Computed values

Formula	Space group	System	Theory	Remark	Result
Ir4Co	R-3m	(10-11)-oriented surface, 9.3 Å thick layer	DFT-PBEsol	-	DOS near EF (about ±0.2 eV) 1.326 states/eV per atom; spin polarization P close to the Fermi level -7.58 %; largest atomic spin magnetic moment 1.547 μB
Sc3PdGa2	P4/mmm	(101)-oriented surface, 9.4 Å thick layer	DFT-r2SCAN	-	avg. NN distance rNN 2.751 Å; separation of the film's two opposite outermost atomic planes 8.324 Å; shortest interatomic distance 2.592 Å
Ca6YSe8	I4/mmm	Cd substituting for Ca, 1 in 12	mBEEF	-	DOS near EF (about ±0.4 eV) 0.453 states/eV per atom
Fe7Co2	P-3m1	(0001)-oriented surface, 7.3 Å thick layer	vdW-DF2	-	net magnetization 2.46 μ_B/atom
Gd3Pd3CdSn2	Amm2	-	DFT-PBEsol	-	DOS near EF (about ±0.4 eV) 0.744 states/eV per atom; spin polarization P close to the Fermi level -20.24 %; largest atomic spin magnetic moment 7.010 μB
BaPtIn3	P4/nmm	(100) surface, 7.2 Å film	DFT-HSE06	-	E_vac − EF 3.66 eV
SiS2	P21/c	Mo substituting for Si, 1 out of 12	r2SCAN+D3(BJ)	-	cell spin magnetic moment 2 μB; largest atomic spin magnetic moment 1.302 μB
LaPd2Au	Pmma	Sr substituting for La, 1 out of 8	r2SCAN+D3(BJ)	-	DOS near EF (about ±0.4 eV) 0.352 states/eV per atom
CaAsP	Pm	-	DFT-r2SCAN	-	theoretical density 3.706 g cm⁻³; avg. NN distance rNN 2.596 Å; mean nearest-neighbour (NN) distance of arsenic for a coordination number of 2 2.398 Å; mean nearest-neighbour (NN) distance of phosphorus for a coordination number of 2 2.398 Å
MgFeF4	C2/c	(001)-oriented surface, 3.6 Å thick layer	DFT-r2SCAN	-	ionization energy 5.51 eV
TiSiO4	P63mc	-	LAK	doubtful: it includes the strain energy of another functional's geometry	formation energy referenced to the P63/mmc phases of SiO2 and TiO2 5.118 meV per atom
Cr2InS4	I41/amd	Mo substituting for Cr, 1 out of 8	PBEsol+DMFT	-	largest persistent d-electron local moment in the paramagnet 3.307 μB; largest instantaneous d-shell magnetic moment 3.520 μB
Al5BN3As3	P3m1	P substituting for N (site 1 of 3), 1 out of 12	mBEEF	-	DOS near EF (about ±0.4 eV) 0.071 states/eV per atom
LaYPS	R3m	(11-20) surface, 4.0 Å film	HSEsol+SOC	-	computed E_gap 0.00 eV
Cs2MnBr6	-	(111)-oriented slab, film thickness ~12 Å, plane indexed on the ordered lattice, Rb replacing the outermost Cs atoms	DFT (LDA)	-	largest atomic spin magnetic moment 2.853 μB
Ca2AgZn4Ge3	P-4m2	neutral Zn-on-Ca antisite defect, 30-atom simulation cell	HSE03	-	DOS near EF (about ±0.4 eV) 0.221 states/eV per atom
SrPdNiGa5	Imm2	(010)-oriented surface, 10.7 Å thick layer	DFT-r2SCAN	-	E_vac − EF 3.95 eV
V5Pd	C2/m	(100)-oriented surface, 4.4 Å thick layer	r2SCAN+D3(BJ)	doubtful: it includes the strain energy of another functional's geometry	surface energy γ 3.12 J/m²
IrGe2	Fm-3m	(110) surface, 16.7 Å film	DFT (LDA)	-	DOS near EF (about ±0.2 eV) 0.446 states/eV per atom
Cs3RbBr4	Im-3m	Se substituting for Br, 1 out of 16	DFT-PBEsol	-	computed largest Eg near the Fermi energy 3.285 eV; computed energy of the lowest unoccupied state relative to the highest occupied state 0.000 eV
Hg3Zn3Se2Te4	Pmm2	neutral missing Hg atom (site 2 of 3), 24-atom supercell, referenced to the pure elements	DFT-PBEsol	-	formation energy 1.08 eV
Ga5Al3TeSe7	P3m1	P substituting for Se (site 3 of 7), 1 in 21	DFT (LDA)	-	computed largest Eg near the Fermi energy 0.401 eV; computed energy of the lowest unoccupied state relative to the highest occupied state 0.000 eV
HfTiN	P3m1	-	PET-OMat-S (machine-learned potential)	-	second-order elastic constant C44 52.77 GPa; Poisson's ratio (Voigt–Reuss–Hill average) 0.292; longitudinal sound velocity vl (polycrystalline) 5.290 km s⁻¹; transverse sound velocity vt of the polycrystalline aggregate 2.869 km s⁻¹; Debye temperature ΘD from the average sound velocity 394.7 K
Ti3C2O	C2/m	(010)-oriented surface, 9.1 Å thick layer	r2SCAN+D3(BJ)-ATM	-	surface energy γ 2.92 J/m²
Ti2ZnGe3	Amm2	(110)-oriented surface, 7.7 Å thick layer	BEEF-vdW	-	DOS near EF (about ±0.2 eV) 0.577 states/eV per atom
La6PtSe5	C2/m	-	PET-OMat-S (machine-learned potential)	-	cell volume per atom 28.6 Å³/atom
ScPd	Pm-3m	In substituting for Pd, 1 out of 16	DFT-PBEsol	-	energy of substitution 1.06 eV
CdAs2	P41212	(001)-oriented surface, 20.6 Å thick layer	DFT-PBEsol	-	electron affinity 3.66 eV
Hf2Ni9Al	P4/mmm	-	r2SCAN-L	-	DOS near EF (about ±0.4 eV) 0.690 states/eV per atom
BeHgS2	Pna21	(100)-oriented surface, 12.8 Å thick layer	DFT-PBEsol	-	surface energy γ 0.38 J/m²
Ir6InAl	P4/mmm	neutral Ir-on-Al antisite defect, 32-atom supercell, referenced to the pure elements	PET-OMat-S (machine-learned potential)	-	formation energy 0.78 eV
Pd5Te	Cmmm	(010)-oriented surface, 11.5 Å thick layer	DFT-r2SCAN	-	DOS near EF (about ±0.2 eV) 0.620 states/eV per atom